Computed values

Within HSE03, the (101) surface of ThFe2Ge2 [I4/mmm] (11.3 Å film) is found to have a net magnetic moment of 1.03 μB per atom.
A neutral titanium monovacancy in TiTaSb [I4/mmm] (30-atom cell, from the pure elements) was studied in DFT (PBEsol), where its formation energy equals 1.28 eV.
Sulfur-site silicon in platinum(II) sulfide [P42/m] (12.5% Si) was studied in DFT (PBEsol), where its theoretical gap between filled and empty levels equals 0.046 eV.
A neutral antimony monovacancy (next to 1 B) in In4BSb5 [Cm] (30-atom cell) was studied in HSE06 hybrid DFT, where its density of states within about 0.4 eV of the Fermi level equals 0.138 states/eV per atom.
Within DFT (PBEsol), a substitutional vanadium dopant in fcc rhodium (3.7% V) is found to have a density of states within about 0.4 eV of the Fermi level of 1.224 states/eV per atom.
Within PBEsol+DMFT, germanium-site boron in GeCu2O4 [C2/c] (1 in 4) is found to have a largest lasting moment of a d shell in the paramagnet of 0.724 μB and a largest instantaneous moment of a d shell of 0.922 μB.
Within HISS, Cs2TcBr6(110) [Fm-3m] (14.8 Å film) (remark: doubtful: the average over energy may be far from the value at the Fermi level itself, and can even change the other way) is found to have a density of states within about 0.2 eV of the Fermi level of 0.541 states/eV per atom.
Within r2SCAN meta-GGA, palladium-site lead in TaPd2 [Immm] (1 in 18) is found to have a density of states within about 0.4 eV of the Fermi level of 0.510 states/eV per atom.
Within DFT (PBEsol), a neutral platinum-on-hafnium antisite in Hf2MoPt [P4/mmm] (32-atom cell, from the pure elements) is found to have a formation energy of 0.83 eV.
Within DFT (PBEsol), LaPtPd4 [Cmmm] is found to have a bulk modulus of 160 GPa.
A neutral tin-on-cadmium antisite in CdSnBi2 [I-42d] (32-atom cell, from the pure elements) was studied in PET-MAD-S 1.6 (machine-learned potential), where its formation energy equals 0.29 eV.
A (001) slab of Pd4Ni (about 9 Å thick ({100} on the underlying cubic axes), with Pt for the outermost Pd) was studied in PBEsol+DMFT, where its theoretical band gap equals 0.00 eV.
Y4PdNi(001) [C2/c] (5.1 Å film) was studied in r2SCAN+rVV10, where its surface energy equals 1.11 J/m².
Within DFT (PBEsol), the neutral oxygen interstitial in ZrPd14Sn [P4/mmm] (32-atom cell) is found to have a density of states within about 0.4 eV of the Fermi level of 0.947 states/eV per atom.
Na6Ca3Ge3Se2Br16 [P1] (middle pair) was studied in DFT (PBEsol), where its interaction energy of the pair (negative for attraction) equals -1.366 eV.
Within MACE-MPA-0 (machine-learned potential), wolframite-type GaTaO4 [P2/c] is found to have a bulk modulus of 185 GPa.
Within DFT (PBEsol), iron tetranitride(110) [P-1] (7.1 Å film) is found to have a theoretical band gap of 0.00 eV.
ordered W0.625Mo0.375(10-10) [R32] (10.2 Å film) was studied in HSE06 hybrid DFT (remark: doubtful: it includes the strain energy of another functional's geometry), where its surface energy equals 3.82 J/m².
The (11-20) surface of CsKNa2Te2 [P-3m1] (10.7 Å film) was studied in MS-PBEl, where its electron affinity equals 1.60 eV.
Experiment gives InSe (R3m) a smallest direct gap of 1.35 eV (rhombohedral). Within HSE06@PBE, 3R-indium monoselenide is found to have a theoretical smallest direct gap of 0.995 eV.
Within SCAN+rVV10, germanium dioxide(100) [C2/m] (13.7 Å film) (remark: doubtful: it includes the strain energy of another functional's geometry) is found to have a surface energy of 1.09 J/m².
Cs2SnCl4Br2(100) [I4/mmm] (11.3 Å film) was studied in HSEsol, where its theoretical band gap equals 3.56 eV.
Within HSE06+D3, a freestanding sheet of ordered In0.25Ga0.75Se [Cm] (2 layers) is found to have a theoretical smallest direct gap of 2.262 eV.
Within HSE06+D3(BJ), the neutral lithium interstitial in AuInTe2 [Pbcn] (32-atom cell) is found to have a theoretical widest gap near the Fermi level of 1.549 eV and a theoretical gap between filled and empty levels of 0.000 eV.